We ran TM on a neutral Sc-on-Pt antisite (site 1 of 2) in Pt4ScMgSi2 (Amm2) (24-atom cell) and found that its density of states within about 0.4 eV of the Fermi level is 0.390 states/eV per atom. We ran r2SCAN+rVV10 on In substituting for Zn in SrCaZnPAs (Cmc21) (1 in 6) and found that its calculated widest gap near the Fermi level is 0.997 eV and its calculated gap between filled and empty levels is 0.000 eV. We ran DFT-PBEsol on Y substituting for Sn in δ-SnAu (12.5% Y) and found that its density of states within about 0.4 eV of the Fermi level is 0.385 states/eV per atom. We ran DFT-r2SCAN on Br substituting for Se in a sheet of PtSSe (1 in 12) and found that its substitution energy is 1.04 eV. We ran DFT (LDA) on W4Ti4C5 (R3m) and found that its density of states within about 0.4 eV of the Fermi level is 0.468 states/eV per atom. When L21 AlRh2Mn (110) (4.2 Å film) is calculated with DFT-PBEsol, the surface energy is 2.30 J/m2. We ran DFT-r2SCAN on YLaS2 (R-3m) and found that its density of states within about 0.4 eV of the Fermi level is 0.475 states/eV per atom. We ran DFT-PBEsol on SnBe2SiSb2As2 (P1) and found that its shear modulus (Hill average) is 40.99 GPa, its Young's modulus (Hill average) is 101.4 GPa, its highest zone-centre vibration of the computed cell is 544.0 cm⁻¹, its energy of mixing from Be2SnSiAs4 and Be2SnSiSb4 in the I-4 structure is 14.40 meV/atom, its Poisson's ratio (Hill average) is 0.237 and its longitudinal speed of sound in a polycrystal is 4.858 km/s. When the (110) surface of MnRuCoGa (F-43m) (6.1 Å film) is calculated with DFT-PBEsol, the net magnetic moment is 0.83 μB/atom. When S substituting for O (next to 2 H and 1 Se) in CaH4SeO6 (C2/c) (1 in 12) is calculated with vdW-DF-cx, the substitution energy is 1.75 eV. When SnGe2Si7 (Imm2) is calculated with DFT-PBEsol, the calculated gap between filled and empty levels is 0.052 eV. We ran DFT-HSE06 on GaRhLa (11-20) (P63/mmc) (4.4 Å film) and found that its calculated band gap is 0.00 eV. We ran PET-OMAD-S (machine-learned potential) on NbZr2Hf2N5 (010) (Imm2) (4.5 Å film) and found that its surface energy is 1.33 J/m2. When a neutral Co-on-Rh antisite (site 2 of 2) in Al4CoRh2 (P4/mmm) (28-atom cell, from the pure elements) is calculated with DFT-HSE06 (remark: doubtful: it includes the strain energy of another functional's geometry), the formation energy is 1.98 eV. We ran AM05 on Hg6BeMgS8 (F-43m) (remark: doubtful: it includes the strain energy of another functional's geometry) and found that its formation energy is -0.35 eV/atom. When FeOs2RuAl8 (Pm) is calculated with DFT-HSE06, the calculated band gap is 0.00 eV. We ran r2SCAN+D3(BJ)-ATM+SOC on Sc substituting for Ti in Heusler AlPd2Ti (Fm-3m) (1 in 8) and found that its density of states within about 0.4 eV of the Fermi level is 0.654 states/eV per atom. We ran DFT-HSE06 on the neutral Si vacancy (site 2 of 3) in Mg5Sr2Si3 (P4mm) (30-atom cell) and found that its density of states within about 0.4 eV of the Fermi level is 0.209 states/eV per atom. We ran DFT-PBEsol on Al3Pd2IrY3 (P-62m) and found that its elastic constant C33 is 143.7 GPa, its elastic constant C44 is 46.79 GPa, its Poisson's ratio (Hill average) is 0.366, its longitudinal speed of sound in a polycrystal is 4.574 km/s, its transverse speed of sound in a polycrystal is 2.100 km/s and its elastic Debye temperature is 263.0 K. We ran DFT-HSE06 on a (110)-cut slab of PdY5Te4 (about 13 Å thick (on the ordered crystal's own axes), with Se for the outermost Te) and found that its work function is 3.00 eV. When PdRb2Cl4F2 (C2/m) is calculated with DFT-HSE06, the calculated widest gap near the Fermi level is 2.442 eV and the calculated gap between filled and empty levels is 2.442 eV. We ran GAM on Pb substituting for Sn (site 2 of 2) in Sn3Ba4O10 (I4/mmm) (1 in 6) (remark: doubtful: it includes the strain energy of another functional's geometry) and found that its substitution energy is 2.70 eV. We ran SevenNet-l3i5 (machine-learned potential) on Co4NbTa3P4 (Pm) and found that its shear modulus (Hill average) is 78.66 GPa, its Young's modulus (Hill average) is 212.9 GPa, its highest zone-centre vibration of the computed cell is 374.7 cm⁻¹, its energy of mixing from TaCoP and NbCoP in the Pnma structure is -1.193 meV/atom, its Poisson's ratio (Hill average) is 0.353 and its longitudinal speed of sound in a polycrystal is 5.678 km/s. When AlBN2 (100) (P-4m2) (4.2 Å film) is calculated with DFT-PBEsol, the calculated band gap is 1.06 eV.